[r2SCAN meta-GGA] (11-20) Ni2Al2Si surface (P-3m1, No. 164), non-spin-polarized: E_surf = 1.58 J/m²